DFT results

compound	symmetry	theory	magnetisation [T]	spin polarisation at Fermi level [%]
ZnFe₁₄Ge	Cmmm	DFT-r2SCAN	2.23	-33
In₃Y₁₀As₃	P6̄2m	DFT-r2SCAN	0.043	-14
Sn₂GaBa₃O₉	P3̄m1	DFT-r2SCAN	0.057	-94
ZnCoFe₂	P4/mmm	DFT-r2SCAN	1.72	-54